Calculated properties

With r²SCAN+rVV10, we obtain for Ir_2 on α-cristobalite SiO2(101) with 4.9 Cl/nm² (non-reacted adsorption configuration) (remark: this method missed its lab check; an atom lies within the surface; rests on an intact structure that is metastable against reacting with the surface) an energy of the heaped or upright form less the flat-lying form of 0.55 eV.
With optB88-vdW//rev-vdW-DF2, we obtain for CH* on Co/Si-terminated CoSi(100) with Si* preadsorbed at 13.7 nm⁻² (A = 1.17 nm²) (remark: the same calculation in rev-vdW-DF2 missed its lab check on clean surfaces) a ΔE_form (ref. CH4(g) and H2(g)) of 1.03 eV and a shift in adsorption energy vs. the clean surface (positive if weaker) of -0.23 eV.
With DFT-PBEsol, we obtain for Zr-substituted Pca2₁ HfO2, 75% of cation sites (unstressed, one Zr24Hf8O64 SQS, +P to −P along the lowest unconstrained path located, 32 f.u. switched) (remark: not checked against measurements; its saddle is one of uniform reversal) a polarization switching barrier of 49.7 meV per formula unit.
With rev-vdW-DF2, we obtain for a 4-atom Cu cluster on bare rutile TiO2(110) (lowest form found, unreacted with the surface) (remark: the same calculation in r2SCAN+rVV10 missed its lab check; the program warned about an electronic state; depends on the slab's thickness) an energy per atom to break the cluster up completely into isolated adatoms on the surface of 0.46 eV, a single-atom removal energy, referenced to an isolated adatom on the surface of 0.43 eV, an energy per atom relative to the bulk metal of 1.31 eV, a per-atom atomisation energy of the adsorbed cluster into gas-phase atoms, leaving the clean slab of 2.28 eV and an energy cost of dividing into two surface-bound clusters with 2 and 2 atoms of 0.34 eV.
Calculations on the gas-phase reaction CH3CH2CH3 → CH3CHCH3 + H with a collision-limit estimate on CCSD(T)//PBE0-D3(BJ) with Lindemann falloff (remark: not checked against measurements) yield a log10 of the upper limit to the rate constant in s⁻¹ at 300 °C in 100 Pa of N2 of -19.9.
Calculations on the ligand transfer F* + TiCl4 → Cl* + TiFCl3, which hands Cl to a top Hf atom (originally bonded to 5 F and 1 O) on amorphous HfO2 surface with an F coverage of 6.7 nm⁻² (cell area 1.19 nm²) with transition-state theory on ωB97M-V//r²SCAN+rVV10 (remark: r2SCAN+rVV10 missed its lab check on barriers; a higher saddle may lie on the way; a lower path may exist; a more strongly bound state lies off this path; much of the barrier may be the way back from a partly reacted state; one patch of a glass that a learned potential made; the barrier may be largely the molecule's release from another site; the products lie above the transition state; the surface is metastable, as it has a lower form) yield a log10 of the surface reaction rate constant in s⁻¹ at 150 °C, from the adsorbed state of 3.3, a log10 of the surface reaction rate constant in s⁻¹ at 250 °C, from the adsorbed state of 5.2 and a log10 of the surface reaction rate constant in s⁻¹ at 350 °C, from the adsorbed state of 6.5.
With rev-vdW-DF2, we obtain for *TiBr4 + *SiCl3 → *TiBr3 + *SiBrCl3 on Si-terminated C54-type TiSi2(111) (remark: this method puts whole depositions too far uphill) a surface reaction energy ΔE, each adsorbate in its own cell of 0.68 eV.
Calculations on an O atom (bonded to 3 In; 3.50 Å from the defect) at interstitial H (charge -1; as a hydroxyl; nearest metals Zn at 2.4 Å, Ga at 2.5 Å, In at 2.5 Å, In at 2.8 Å and Ga at 3.2 Å) in low-density amorphous InGaZnO4 (5.53 g/cm³) with DFT (r2SCAN) (remark: such values missed their lab check; a learned potential made the glass; metals trap two of the electrons, and in HSE06 such forms are almost never as stable as charge +1; includes a lasting rearrangement of the glass) yield a C_Q (e²qQ/h) of ¹⁷O of 5.11 MHz and an EFG tensor asymmetry of 0.62.
With rev-vdW-DF2, we obtain for NH2 overlayer on Mo(110) (A = 1.12 nm²) an average formation energy per adsorbate with respect to NH3 and H2 gases, 0.9 adsorbates/nm² of -1.24 eV, an average formation energy per adsorbate with respect to NH3 and H2 gases, 3.6 adsorbates/nm² of -1.24 eV, an average formation energy per adsorbate with respect to NH3 and H2 gases, 5.3 adsorbates/nm² of -1.23 eV, an average formation energy per adsorbate with respect to NH3 and H2 gases, 7.1 adsorbates/nm² of -1.23 eV, an average formation energy per adsorbate with respect to NH3 and H2 gases, 8.0 adsorbates/nm² of -1.13 eV and an average formation energy per adsorbate with respect to NH3 and H2 gases, 8.9 adsorbates/nm² of -1.06 eV.
Calculations on In-site Ge near the a-HfO2/a-In2O3 interface (at a depth of 3.1 Å in amorphous In2O3 from interface 1) with DFT (r2SCAN) (remark: one site in one model; shallow levels aren't counted; includes a wider rearrangement of the stack) yield an energetically favored charge state with the Fermi level at the top of the valence band of amorphous In2O3 of 3 e and a stable charge state with the Fermi level at the conduction band minimum of a-In2O3 of 1 e.
Calculations on the reaction PH3(g) → PH2* + H* (dissociative adsorption) at the two atoms of the upper terrace's last dimer (bare Si and bare Si) on adsorbate-free Si(001)-2×1 with SB steps in the rebonded configuration (surface supercell of 4.73 nm²) with r²SCAN+rVV10 (remark: not checked against measurements; a bare dimer is flat rather than buckled in some state; the steps were kept buckled, though a level form with spins is lower in some methods) yield an adsorption energy before reaction (negative if bound) of -1.28 eV.
With DFT (LDA), we obtain for Mg and Hf co-doped wurtzite AlN (25% and 25% of cation sites, respectively) (stress-free, Al24Mg12Hf12N48 SQS supercell, one configuration, monodomain) (remark: not checked against measurements) a stiffness matrix element C11 of 273 GPa, a stiffness matrix element C12 of 146 GPa, a stiffness matrix element C13 of 136 GPa, a stiffness matrix element C33 of 138 GPa and a stiffness matrix element C44 of 99 GPa.
Calculations on the gas-phase WCl5 + AlH3 ligand-exchange product complex before dissociation into WHCl4 and AlH2Cl (spin multiplicity 2) with ωB97X-V yield an Al-Cl internuclear distance for the bond formed in going from reactants to products of 2.09 Å and a Mayer bond order of the Al–Cl bond formed in the reaction of 1.20.
Calculations on the gas-phase dissociation Hacac → acac + H (parent molecule: acetylacetone (enol), acac: the neutral radical of the acetylacetonato ligand) with ωB97M-V//ωB97X-D3(BJ) (remark: not checked against measurements) yield a ΔE_diss(0 K) of 4.04 eV.
With transition-state theory on r²SCAN-D4//PBE0-D3(BJ), we obtain for the gas-phase reaction Rh(acac)3 + H2O → Rh(OH)(acac)2 + Hacac (acac: acetylacetonato) (remark: not checked against measurements; the saddle lies below the separated products; a lower saddle may have been missed; the barrier from the reactants' complex may be much higher) a log10(k′/s⁻¹), with k′ the pseudo-first-order rate constant at 100 Pa co-reactant and 200 °C of -8.6, a log10(k′/s⁻¹), with k′ the pseudo-first-order rate constant at 100 Pa co-reactant and 300 °C of -6.6 and a log10(k′/s⁻¹), with k′ the pseudo-first-order rate constant at 100 Pa co-reactant and 400 °C of -5.1.
With DD-PBE0, we obtain for nitrogen substituting for oxygen in amorphous indium zinc oxide with In:Zn = 2:1 (remark: a learned potential made the glass; not checked against measurements, and a related check on crystals missed; a single hole may be bound too weakly) a standard deviation over sites of the effective correlation energy U of 0.57 eV.